Computed values

Zr2TiS3Se3 [R3], +1% [11-20] uniaxial strain | HSE06+D3 | calculated bandgap: 1.0 eV
Hf5Fe [C2/m], +1.5% uniaxial strain along [001] | OFR2 | calculated bandgap: 0.0 eV